DFT results

Q: What does r2SCAN give for non-crystalline In<sub>17</sub>Sb<sub>35</sub>Se<sub>48</sub> (at.%) (remark: a learned potential made the glass)?
A: The static dielectric constant is 28.386.

Q: What does r2SCAN give for non-crystalline Si<sub>5</sub>Te<sub>77</sub>Se<sub>18</sub> (at.%)?
A: The static dielectric constant is 28.446.